Ba8IrAu2Zn (space group P2/m, #10) / r²SCAN / minimum Ba–Ir interatomic distance: 3.05 Å / minimum Ba–Au interatomic distance: 3.27 Å / minimum Ba–Zn interatomic distance: 3.34 Å
Sr2ZnScO5 (space group Cmc21) / r²SCAN / minimum Zn–O interatomic distance: 1.92 Å / minimum Sc–O interatomic distance: 2.10 Å / minimum Sr–O interatomic distance: 2.47 Å